{"compound": "amorphous Si3N4 with 4.3 NH2 and 4.3 NH per nm² versus amorphous SiO2 with 4.1 OH per nm²", "system": "initial uptake of HfCl4 after the inhibitor bis(dimethylamino)dimethylsilane (100 Pa; a full layer wherever it stays), precursor at 10 Pa", "method": "transition-state theory on rev-vdW-DF2//r²SCAN+rVV10 (no better than guessing on published processes)", "remark": "this method missed its lab check on sticking probabilities; first steps on ideal surfaces, not a film's selectivity; one patch of a glass that a learned potential made; the slab has a lower form; this approach missed its lab check on selectivity; uptake on Si3N4 may be too high; uptake on SiO2 is rough", "difference in log10 uptake rate between Si3N4 and SiO2 (150 °C, first minus second)": 1.6, "difference in log10 uptake rate between Si3N4 and SiO2 (250 °C, first minus second)": 2.2}